DFT results

At the EAM (force field) level, Pt3Pd2Fe4 (space group Fmm2, No. 42) (remark: doubtful: the cell and its end members may not have kept one structure) shows an energy relative to the composition-weighted average of Fe4Pd5 and Fe4Pt5 in their I4/mmm forms of 21.36 meV per atom.
At the HSE level, Pb4F7I (space group Cmcm, No. 63) shows a calculated largest spacing between adjacent energy levels near the Fermi level of 3.904 eV and a calculated occupied-unoccupied gap of 3.904 eV.